Computed values

Mg/Sn co-doped zinc-blende AlN (25% Mg and 25% Sn, as fractions of cation sites), zero stress, one Al24Mg12Sn12N48 special quasirandom structure (SQS) by HSE06 on r2SCAN+rVV10 geometries (remark: not checked against measurements) → highest filled level relative to the wurtzite phase's (aligned at the anions) -0.15 eV, lowest empty level relative to the wurtzite phase's (aligned at the anions) -0.07 eV
layered hexagonal (held flat) Al0.67Sc0.33N with P on 4.17% of the anion sites, stress-free, one quasi-random Al32Sc16P2N46 cell by HSE06 on r2SCAN+rVV10 geometries (remark: not checked against measurements) → highest filled level relative to the wurtzite phase's (aligned at the anions) 0.53 eV, lowest empty level relative to the wurtzite phase's (aligned at the anions) -0.27 eV